DFT results

We ran HSE on a slab cut parallel to the (10-10) plane of PbSnS$_{2}$ (around 8 Å thick, {211} surface in the parent cubic setting, substitutional Sr on the outermost Pb sites) and found that its electron affinity χ is 2.75 eV.